Calculated properties

crystal & symmetry & system & method & remark & density of states within about 0.2 eV of the Fermi energy [states/eV per atom] \\
\hline
LaIrPdGa2 & P4/nmm, tetragonal & (100) face, 6.4 Å film & HSE06 & doubtful & 0.426 \\
LaCoC2 & Amm2, orthorhombic & (010) face, 11.3 Å film & LDA & - & 0.327 \\
Ca2Pd6Si & R-3m, rhombohedral & (0001) face, 10.1 Å film & HISS & - & 0.231 \\
LaIrNi2 & R3m, rhombohedral & (11-20) face, 4.2 Å film & HISS+SOC & - & 0.337 \\